Computed values

The (C(O) + Y(Hf)) complex in ferroelectric orthorhombic HfO2 (charge 0, spin 1/2, on the O site with 4 Hf at a mean 2.18 Å, about C1 symmetry, nucleus: Y with 7 O at 2.16 to 3.00 Å and 1 C at 2.59 Å, part of the defect, 2.59 Å from the atom with the most spin) was studied in HSE06 (remark: the electron may be partly the host's own), where its net spin on the atom (in its Voronoi cell) equals 0.026 electrons, its net s spin on the atom (in its PAW sphere) equals 0.002 electrons, its net p spin on the atom (in its PAW sphere) equals 0.016 electrons, its net d spin on the atom (in its PAW sphere) equals 0.021 electrons and its net f spin on the atom (in its PAW sphere) equals 0.005 electrons.
Within DD-PBE0 on HSE06 geometries, the (P(Si) + F(i)) complex in 4H-SiC (4H polytype, charge +1, spin 1/2, on the quasi-cubic site of Si, about C1 symmetry, nucleus: Si with 4 C at 1.86 to 1.90 Å, 1.9 Å from the atom with the most spin) (remark: this charge is never the stable one) is found to have a net spin on the atom (in its Voronoi cell) of 0.001 electrons.